compound	system	functional	remark	result
β-Ga2O3/β-AlInxGa1−xO3 (x = 0.5) heterostructure, (010) orientation, at the in-plane lattice constant of β-In0.25Ga1.75O3	-	a dielectric-dependent hybrid + SOC	-	Ec(second layer) - Ec(first layer) 0.159 eV; computed Eg(first layer) 4.856 eV; computed Eg(second layer) 5.085 eV
Fdd2 PdF4(010) on P212121 BaGeO3(001)	-	r2SCAN+rVV10	-	interface separation energy 0.86 J m⁻²; shortest film–substrate distance 2.44 Å; interface dipole barrier 4.26 eV
P-3m1 Sb2Te(0001) on P6/mmm YSi2(10-11)	-	r2SCAN+rVV10	-	interface separation energy 0.66 J m⁻²; shortest film–substrate distance 2.82 Å; work function of the film minus that of the substrate 0.26 eV
cubic V3Sn(110)/B3 AlSb(110) contact	-	r2SCAN+rVV10 with HSE06 band edges	this method failed a lab check: a barrier's change between two metals on one substrate	Schottky barrier height for electrons 0.85 eV; Schottky barrier height for holes 0.71 eV
CsCl-type PrMg(110)/cubic GaAs(110) interface	-	r2SCAN+rVV10	-	shortest film–substrate distance 2.79 Å; interface dipole barrier -0.96 eV
Hg0.3125Mg0.6875Se0.9375Te0.0625/HgxCd1−xSe (x = 0.1875) heterostructure, (001) orientation, at the in-plane lattice constant of GaSb	-	HSE06 + SOC	-	Ec(second layer) - Ec(first layer) -0.523 eV; Ev(first layer) - Ev(second layer) -0.224 eV; computed Eg(first layer) 1.782 eV; computed Eg(second layer) 1.035 eV
Fm-3m Ba2MgWO6(100) on Fd-3m Si(100)	-	r2SCAN+rVV10 with HSE06 band edges	-	Ev(film) - Ev(substrate) -3.04 eV; Ec(film) - Ec(substrate) 0.14 eV
monoclinic Cu6Sn5(001)/tetragonal NbAs(103) interface	-	r2SCAN+rVV10	-	interface separation energy 1.68 J m⁻²; shortest film–substrate distance 2.36 Å; work function of the film minus that of the substrate -0.47 eV
tetragonal MoSi2(110)/tetragonal FePd(101) interface	-	r2SCAN+rVV10	-	interface separation energy 4.01 J m⁻²; shortest film–substrate distance 2.38 Å; work function of the film minus that of the substrate -0.51 eV
tetragonal BaTiO3(100) on top of cubic Rb2O(111)	-	r2SCAN+rVV10 with HSE06 band edges	-	Ev(film) - Ev(substrate) -2.62 eV; Ec(film) - Ec(substrate) -2.09 eV
Ga in place of Si at the interface of Er3Si5(0001) on Si(111)	1.3×10¹⁴ per cm²	r²SCAN	a nearly equal site gives another shift; an idealized interface; this method failed its lab check	ΦBn 0.31 eV; barrier height for hole injection from the contact 0.47 eV
Cu(111)/MoC(10−11) (tungsten carbide type)	-	r2SCAN+rVV10	-	work of interfacial separation per unit area 3.19 J m⁻²; work of adhesion Wad (at most 2γ_metal) 3.19 J m⁻²; equilibrium contact angle 44 deg; equilibrium interfacial distance d0 2.12 Å
Ni2B on top of ZnO(000-1)	-	r2SCAN with HSE06 band edges	this method failed its lab check	Schottky barrier height for electrons -0.06 eV; Schottky barrier height for holes 2.56 eV
cubic Bi2Sn2O7(110) on top of monoclinic SrBi2O4(100)	-	r2SCAN+rVV10 with HSE06 band edges	-	Ev(film) - Ev(substrate) -0.63 eV
hexagonal PdTe(0001)/cubic Mg2Sn(111) contact	-	r2SCAN+rVV10 with HSE06 band edges	this method failed a lab check: a barrier's change between two metals on one substrate	Schottky barrier height for electrons -0.09 eV; Schottky barrier height for holes 0.13 eV
Im-3m Ta(100) on P21/c TaON(11-1)	-	r2SCAN+rVV10	this method failed a lab check: work of separation	interface separation energy 3.37 J m⁻²
amorphous B2O3 on monolayer MoS2	-	r²SCAN	a learned potential made the glass; this method failed its lab check	density of the insulating layer 1.553 g/cm³; optical permittivity of the dielectric 1.930
Fm-3m Au(111) on P63/mmc Ti2AlC(0001)	-	r2SCAN+rVV10	-	interface separation energy 4.30 J m⁻²; shortest film–substrate distance 2.65 Å; work function of the film minus that of the substrate 0.42 eV
Ru(0001)/YVO4(110) (zircon type)	-	r2SCAN+rVV10	this method failed a lab check: a work of adhesion's change between two substrates	work of interfacial separation per unit area 1.13 J m⁻²; work of adhesion Wad (at most 2γ_metal) 1.13 J m⁻²; equilibrium contact angle 131 deg
cubic V3Si(111)/hexagonal WSe2(0001) interface	-	r2SCAN+rVV10	-	shortest film–substrate distance 2.45 Å; interface dipole barrier -0.61 eV
Fm-3m CaF2(111) on graphene	-	r2SCAN+rVV10	this method missed its lab check	electronic contribution to the film's out-of-plane dielectric constant 2.21
Ir2Si on top of Si(111), with Be segregation	-	r2SCAN with HSE06 band edges	this method failed its lab check	Schottky barrier height for electrons 0.84 eV; Schottky barrier height for holes 0.28 eV
Pb on AlN(10-10)	-	r2SCAN with HSE06 band edges	this method failed its lab check	Schottky barrier height for electrons 2.53 eV; Schottky barrier height for holes 3.08 eV
Pm-3m ScPd3(100) on I-42m Cu2CdSnS4(001)	-	r2SCAN+rVV10 with HSE06 band edges	this method failed a lab check: a barrier's change between two metals on one substrate	Schottky barrier height for electrons 0.33 eV; Schottky barrier height for holes 0.74 eV